| formula | symmetry | method | remark | theoretical density [g/cm^3] |
|---|---|---|---|---|
| Cl9Na2Nb3 | C2/m | r²SCAN | - | 3.24 |
| AuPt3Sn4Y2 | P-4m2 | r²SCAN | - | 10.8 |
| Ge4LaPt4Y | P4mm | r²SCAN | - | 11.4 |
| Ba4OSe3 | Pmm2 | r2SCAN+rVV10 | - | 5.06 |
| Ce5C2Cl9 | P-1 | r2SCAN+U | - | 4.45 |
| O4PbTi | I41md | r²SCAN | - | 7.27 |
| VRh4Ge2 | R-3m | r²SCAN | - | 9.86 |
| AlCuLaO5Sr | Pbcm | r²SCAN | elastically unstable | 5.53 |
| As2CrNaO7 | C2 | r2SCAN+U | - | 4.24 |
| In2Ta3Se6 | P-6m2 | r2SCAN+rVV10 | - | 8.35 |
| Ga6Gd | P4/nbm | r²SCAN | - | 7.17 |
| TiTa2Ir | P42/mmc | r²SCAN | - | 15.1 |
| BiO4Y | I41/a | r²SCAN | elastically unstable | 7.59 |
| InGa8 | I4/mmm | r²SCAN | elastically unstable | 6.59 |
| BaNi6P2 | P4/mmm | r²SCAN | - | 6.86 |
| AsF6I2 | C2/m | r2SCAN+rVV10 | - | 4.31 |